Computed values

Within HSE06+D3, chalcopyrite AuInTe₂ is found to have an E_form of -0.21 eV atom⁻¹.